DFT results

- Nowotny–Juza LiMgAs: the RPA on formation and cohesion (on r2SCAN's orbitals) cohesive energy E$_{coh}$ from ACFDT-RPA 2.77 eV/atom
- TiN (titanium nitride): the RPA on formation and cohesion (on r2SCAN's orbitals) cohesive energy E$_{coh}$ from ACFDT-RPA 6.45 eV/atom; vs experiment: cohesive energy 6.62 eV per atom (NaCl type)